## gas-phase reaction e + CFClI2 → CFClI + I⁺ + 2e
ωB97M-V//ωB97X-D3(BJ) results
0 K thermochemical threshold energy: 12.11 eV

## gas-phase dissociative ionization e⁻ + AlH3(OMe2) → AlH3 + Me2O⁺ + 2 e⁻
r2SCAN-D4//ωB97X-D3(BJ) results
remark: not checked against measurements
0 K thermochemical threshold energy: 10.46 eV

## gas-phase ion-pair formation e⁻ + Nb(OMe) → Nb⁺ + OCH3⁻ + e⁻
B2GP-PLYP-D3(BJ)//ωB97X-D3(BJ) results
remark: not checked against measurements; an atom's spin-orbit lowering may be too small
0 K thermochemical threshold energy: 9.49 eV

## gas-phase dissociative electron attachment e⁻ + Me2SO → CH3SO⁻ + CH3, parent molecule: dimethyl sulfoxide
B2GP-PLYP-D3(BJ)//ωB97X-D3(BJ) results
remark: not checked against measurements
0 K thermochemical threshold energy: 1.20 eV